Ti₅Te (space group #65) by DFT (r2SCAN) → number of electrons per f.u. not assigned to any atom 0.32